Task: estimate the rev-vdW-DF2//r2SCAN+rVV10 result for the reaction Ru(EtCp)2 → C14H17Ru* + H* (by C-H scission; Ru(EtCp)2 = bis(ethylcyclopentadienyl)ruthenium) at a full inhibitor layer of hexafluoroacetylacetone (enol) (bound by Hhfac → C5HO2F6* + ½ H2; 2.5 per nm²), less one molecule per cell, on clean Ru(0001) (supercell area of 1.57 nm²) (remark: not checked against measurements).
Answer: transition-state energy (relative to the separated reactants) -0.93 eV, activation barrier (from the adsorbed state) 0.04 eV, shift of the transition-state energy by the inhibitor (inhibited less uninhibited surface, each at its best site) 0.91 eV and reaction energy (from the separated reactants to the adsorbed products) -1.30 eV

Task: estimate the DD-PBE0 on r2SCAN geometries result for an interstitial Ba atom in OSG (SiCOH) with two methyl groups per three Si atoms (charge state 0, averaged over the lowest-energy site in each cell) (remark: not checked against measurements; the glass is a bond-switching model).
Answer: solution energy (against a free Ba atom) -1.37 eV

Q: What does DFT-PBEsol give for perovskite SrHfO3 with 4 Ca for Sr in 8 formula units (one quasi-random cell, stress-free, space group Pm, pseudocubic axes a ≤ b ≤ c, single domain at 0 K and fixed strain) (remark: the same calculation in r2SCAN+rVV10 missed its lab check; the perovskite cell's tilts and polarity may come from its cation order; the cell is polar, so this may be a frozen ferroelectric's response)?
A: The mean static permittivity is 30.9, the static permittivity along a is 37.0, the static permittivity along b is 29.8 and the static permittivity along c is 25.9.

Task: estimate the DFT-HSE06 result for interstitial F in amorphous In-Ga-Zn oxide (In:Ga:Zn = 3:2:1) (at a site where it rests at charge -1 as a fluoride ion, with F bonded to In at 2.11 Å, Zn at 2.23 Å, In at 2.28 Å, Zn at 2.37 Å, Fermi level at the conduction band minimum, against ½F2) (remark: a learned potential made the glass; not checked against measurements; one site in one model).
Answer: formation energy (charge -1) -2.51 eV